Calculations on the reaction O-H* + O-WF5* → (O)2WF4* + HF (later ligand exchange; following O-H* + WF6 → O-WF5* + HF; the grafted W is bonded to one O of the surface) on hydroxylated (0001) surface of α-Al2O3 with a bridging OH density of 15.3 nm⁻² (1.37 nm² cell) with r²SCAN+rVV10 yield a W-O bond length of the newly formed bond in the product of 1.89 angstrom.